Simulation summary

AgLuFr2I3Br3 [Fmm2] was studied in LDA (remark: doubtful: it includes the strain energy of another functional's geometry), where its energy of mixing from Fr2LuAgBr6 and Fr2LuAgI6 in the Fm-3m structure equals 7.859 meV/atom.